Calculated properties

At the r²SCAN+rVV10 level, Cu3 cluster adsorbed on Si(111) with 1 ML H (H to top Si atom ratio of 1:1) (remark: this method missed its lab check; reactions weren't searched for, so a lower one may exist) shows an energy of a form that breaks surface bonds, relative to the lowest intact form of -1.19 eV.